Computed values

1. monoclinic Y₆AsPSe₄ [C2/m]: HSE12s average volume per atom 23.7 Å3/atom